DFT results

Q: What does r2SCAN give for a BaHfZrOs₃PtAl₂(001) slab (Pmmn)?
A: The specific surface energy is 0.19 J m-2.